Relaxed structures from a DFT study of the reaction C2H5* + H* → C2H6(g) (recombinative desorption) at two bonded surface atoms (Al-C2H5 and N-H) on otherwise clean AlN(11-20)

They can include metastable forms, forms that only their symmetry keeps from distorting, and reference structures, such as a clean host or a free molecule. Many lattices were held, and may come from another functional. Learned potentials proposed many of the starting structures, and made any amorphous part.

A slab (40 Al, 2 C, 22 H and 40 N atoms), relaxed in r2SCAN+rVV10 with the first 32 atoms held:
104
Lattice="10.7519 0 0 0 9.9456 0 0 0 25" pbc="T T F"
H 3.729 1.994 6
H 9.105 1.994 6
H 1.647 4.48 6
H 7.022 4.48 6
H 3.729 6.966 6
H 9.105 6.966 6
H 1.647 9.453 6
H 7.022 9.453 6
H 1.376 2.213 6.469
H 6.752 2.213 6.469
H 4 4.699 6.469
H 9.376 4.699 6.469
H 1.376 7.186 6.469
H 6.752 7.186 6.469
H 4 9.672 6.469
H 9.376 9.672 6.469
Al 0.896 0 7.3
Al 6.272 0 7.3
N 0.896 1.898 7.3
N 6.272 1.898 7.3
Al 4.48 2.486 7.3
Al 9.856 2.486 7.3
N 4.48 4.385 7.3
N 9.856 4.385 7.3
Al 0.896 4.973 7.3
Al 6.272 4.973 7.3
N 0.896 6.871 7.3
N 6.272 6.871 7.3
Al 4.48 7.459 7.3
Al 9.856 7.459 7.3
N 4.48 9.357 7.3
N 9.856 9.357 7.3
Al 3.558 0.024 8.841
Al 8.934 0.022 8.843
Al 1.815 2.512 8.843
Al 7.193 2.515 8.845
Al 3.565 4.996 8.848
Al 8.929 4.996 8.844
Al 1.813 7.483 8.846
Al 7.191 7.48 8.844
N 3.597 1.913 8.859
N 8.974 1.911 8.861
N 1.782 4.399 8.864
N 7.146 4.402 8.874
N 3.596 6.883 8.863
N 8.973 6.884 8.862
N 1.778 9.372 8.862
N 7.153 9.369 8.858
Al 0.878 0.02 10.388
Al 6.266 0.017 10.391
N 0.91 1.921 10.39
N 6.29 1.916 10.391
Al 4.501 2.501 10.379
Al 9.863 2.504 10.393
N 4.473 4.399 10.41
N 9.838 4.402 10.388
Al 0.878 4.992 10.389
Al 6.272 4.994 10.439
N 0.904 6.889 10.392
N 6.282 6.889 10.382
Al 4.496 7.48 10.387
Al 9.858 7.473 10.399
N 4.465 9.38 10.387
N 9.84 9.373 10.389
N 3.583 1.916 11.942
N 7.169 9.345 11.944
N 1.786 9.367 11.95
Al 3.563 0.014 11.976
N 8.967 1.892 11.958
Al 1.8 2.499 11.987
Al 7.192 2.504 11.995
N 1.806 4.397 11.959
N 7.139 4.389 12
Al 3.576 5.006 11.953
Al 8.924 4.964 11.991
N 3.572 6.882 11.954
N 8.955 6.865 11.964
Al 7.162 7.442 11.995
Al 1.793 7.475 11.99
Al 8.942 9.942 11.99
Al 0.735 0.105 13.313
Al 6.123 0.075 13.306
Al 4.656 2.518 13.295
Al 10.018 2.585 13.317
Al 0.72 5.092 13.287
Al 4.643 7.603 13.281
Al 9.995 7.559 13.335
N 6.28 1.842 13.461
N 0.909 1.873 13.484
N 4.484 4.343 13.504
N 9.867 4.349 13.452
N 0.894 6.854 13.485
N 6.231 6.861 13.454
N 9.854 9.331 13.48
N 4.458 9.366 13.474
Al 6.357 5.043 13.652
H 4.025 4.632 14.369
H 7.656 3.569 15.33
C 7.09 4.505 15.407
H 8.861 5.76 15.484
H 6.246 4.259 16.073
C 7.95 5.584 16.074
H 7.418 6.538 16.147
H 8.283 5.31 17.083

A slab (40 Al, 2 C, 22 H and 40 N atoms), relaxed in r2SCAN+rVV10 with the first 32 atoms held:
104
Lattice="10.7519 0 0 0 9.9456 0 0 0 25" pbc="T T F"
H 3.729 1.994 6
H 9.105 1.994 6
H 1.647 4.48 6
H 7.022 4.48 6
H 3.729 6.966 6
H 9.105 6.966 6
H 1.647 9.453 6
H 7.022 9.453 6
H 1.376 2.213 6.469
H 6.752 2.213 6.469
H 4 4.699 6.469
H 9.376 4.699 6.469
H 1.376 7.186 6.469
H 6.752 7.186 6.469
H 4 9.672 6.469
H 9.376 9.672 6.469
Al 0.896 0 7.3
Al 6.272 0 7.3
N 0.896 1.898 7.3
N 6.272 1.898 7.3
Al 4.48 2.486 7.3
Al 9.856 2.486 7.3
N 4.48 4.385 7.3
N 9.856 4.385 7.3
Al 0.896 4.973 7.3
Al 6.272 4.973 7.3
N 0.896 6.871 7.3
N 6.272 6.871 7.3
Al 4.48 7.459 7.3
Al 9.856 7.459 7.3
N 4.48 9.357 7.3
N 9.856 9.357 7.3
Al 3.559 0.024 8.841
Al 8.933 0.023 8.843
Al 1.815 2.512 8.843
Al 7.192 2.515 8.845
Al 3.565 4.996 8.848
Al 8.929 4.996 8.844
Al 1.814 7.483 8.845
Al 7.191 7.48 8.844
N 3.597 1.913 8.86
N 8.974 1.911 8.862
N 1.782 4.4 8.865
N 7.146 4.401 8.874
N 3.597 6.883 8.864
N 8.973 6.883 8.861
N 1.778 9.372 8.862
N 7.153 9.369 8.859
Al 0.879 0.021 10.389
Al 6.266 0.017 10.391
N 0.91 1.921 10.391
N 6.29 1.916 10.39
Al 4.501 2.5 10.38
Al 9.864 2.504 10.394
N 4.472 4.398 10.411
N 9.839 4.402 10.39
Al 0.879 4.993 10.39
Al 6.272 4.993 10.438
N 0.906 6.891 10.392
N 6.282 6.888 10.383
Al 4.497 7.481 10.387
Al 9.859 7.475 10.396
N 4.465 9.38 10.389
N 9.841 9.375 10.389
N 3.583 1.916 11.944
N 7.17 9.345 11.943
Al 3.564 0.014 11.979
Al 8.942 -0.001 11.99
N 8.967 1.895 11.96
Al 1.799 2.5 11.988
Al 7.192 2.503 11.994
N 1.804 4.398 11.96
N 7.142 4.389 11.996
Al 3.575 5.007 11.953
Al 8.926 4.966 11.991
N 3.575 6.882 11.955
N 8.956 6.867 11.96
Al 7.163 7.442 11.995
Al 1.796 7.476 11.989
N 1.786 9.369 11.952
Al 0.735 0.11 13.314
Al 6.122 0.073 13.305
Al 4.656 2.522 13.297
Al 10.016 2.592 13.32
Al 0.718 5.094 13.29
Al 4.646 7.597 13.285
Al 10.003 7.564 13.321
N 6.278 1.838 13.457
N 0.906 1.879 13.485
N 4.484 4.347 13.5
N 9.861 4.357 13.462
N 0.897 6.856 13.483
N 6.238 6.858 13.459
N 9.855 9.334 13.48
N 4.459 9.36 13.476
Al 6.362 5.038 13.644
H 4.037 4.633 14.373
H 7.532 3.47 15.35
C 7.057 4.457 15.396
H 7.849 5.159 15.69
H 5.221 3.659 16.288
C 5.966 4.446 16.474
H 5.423 5.401 16.517
H 6.353 4.264 17.483

A slab (40 Al, 2 C, 22 H and 40 N atoms), relaxed in r2SCAN+rVV10 with the first 32 atoms held:
104
Lattice="10.7519 0 0 0 9.9456 0 0 0 25" pbc="T T F"
H 3.729 1.994 6
H 9.105 1.994 6
H 1.647 4.48 6
H 7.022 4.48 6
H 3.729 6.966 6
H 9.105 6.966 6
H 1.647 9.453 6
H 7.022 9.453 6
H 1.376 2.213 6.469
H 6.752 2.213 6.469
H 4 4.699 6.469
H 9.376 4.699 6.469
H 1.376 7.186 6.469
H 6.752 7.186 6.469
H 4 9.672 6.469
H 9.376 9.672 6.469
Al 0.896 0 7.3
Al 6.272 0 7.3
N 0.896 1.898 7.3
N 6.272 1.898 7.3
Al 4.48 2.486 7.3
Al 9.856 2.486 7.3
N 4.48 4.385 7.3
N 9.856 4.385 7.3
Al 0.896 4.973 7.3
Al 6.272 4.973 7.3
N 0.896 6.871 7.3
N 6.272 6.871 7.3
Al 4.48 7.459 7.3
Al 9.856 7.459 7.3
N 4.48 9.357 7.3
N 9.856 9.357 7.3
Al 3.56 0.023 8.845
Al 8.934 0.023 8.845
Al 1.817 2.51 8.844
Al 7.191 2.512 8.846
Al 3.562 4.996 8.846
Al 8.933 4.996 8.844
Al 1.816 7.483 8.845
Al 7.191 7.481 8.846
N 3.599 1.911 8.862
N 8.973 1.911 8.861
N 1.779 4.398 8.861
N 7.152 4.399 8.868
N 3.597 6.884 8.861
N 8.974 6.884 8.862
N 1.777 9.371 8.862
N 7.153 9.37 8.862
Al 0.883 0.018 10.392
Al 6.261 0.017 10.393
N 0.91 1.917 10.391
N 6.287 1.917 10.394
Al 4.493 2.506 10.391
Al 9.867 2.504 10.389
N 4.467 4.403 10.393
N 9.842 4.403 10.392
Al 0.886 4.99 10.392
Al 6.262 4.99 10.41
N 0.908 6.889 10.392
N 6.286 6.89 10.392
Al 4.492 7.475 10.391
Al 9.865 7.476 10.393
N 4.466 9.375 10.391
N 9.84 9.375 10.393
Al 3.568 0.004 11.99
Al 8.942 0.003 11.993
N 3.588 1.899 11.954
N 8.962 1.899 11.955
Al 1.812 2.493 11.989
Al 7.181 2.495 11.994
N 1.793 4.389 11.956
N 7.164 4.391 11.977
Al 3.58 4.979 11.997
Al 8.944 4.977 11.989
N 3.583 6.874 11.954
N 8.961 6.873 11.961
Al 1.807 7.463 11.991
Al 7.175 7.459 11.996
N 1.788 9.358 11.955
N 7.164 9.358 11.958
Al 0.739 0.105 13.314
Al 6.107 0.103 13.312
Al 4.639 2.597 13.309
Al 10.025 2.589 13.301
Al 0.74 5.078 13.31
Al 4.64 7.565 13.306
Al 10.016 7.568 13.314
Al 6.142 5.063 13.398
N 0.905 1.872 13.48
N 6.273 1.871 13.485
N 4.48 4.363 13.485
N 9.857 4.356 13.484
N 0.897 6.846 13.485
N 6.269 6.852 13.481
N 4.472 9.333 13.481
N 9.854 9.335 13.485
H 7.639 4.309 14.653
C 7.209 4.561 15.645
H 6.138 4.813 15.614
H 7.876 6.61 15.724
H 7.27 3.611 16.182
H 9.095 5.423 16.242
C 8.032 5.675 16.269
H 7.742 5.841 17.309
